Computed values

Formula, Functional, Remark, 0 K thermochemical limit for the reaction [eV]
dipolar dissociation (DD) channel e⁻ + Fe(CO)2(NO) → [NO]⁻ + [Fe(CO)2]⁺ + e⁻ (gas phase), r²SCAN-D4//ωB97X-D3(BJ), not checked against measurements, 9.34